Calculations on B at the symmetric Σ17 [001] tilt grain boundary with (530) boundary plane in bcc W (one solute atom per 0.88 nm²) with r2SCAN (remark: this method missed its lab check) yield a segregation energy from an interstitial site in bulk W (negative if bound) (most stable site) of -3.97 eV.